PBEsol predicts that Fe2Pd6Au (Fmmm) (no spin) has a density of states within about 0.4 eV of the Fermi level of 1.817 states/eV per atom. r2SCAN-L predicts that Pd2InSn (Pmmm) has a density of states within about 0.4 eV of the Fermi level of 0.405 states/eV per atom. PBEsol gives U2RhCd8 (P4/mmm) a density of states within about 0.4 eV of the Fermi level of 1.114 states/eV per atom. LDA gives CrN (chromium nitride) (I4/mmm) (-2% uniaxial strain along [100]) a density of states within about 0.4 eV of the Fermi level of 0.807 states/eV per atom and a largest spin moment on one atom of 1.966 μB. Experimentally, unstrained CrN (phase not stated) has an ordered moment of 2.36 μB (for Cr, 4.2 K, low-temperature distorted phase, neutron diffraction).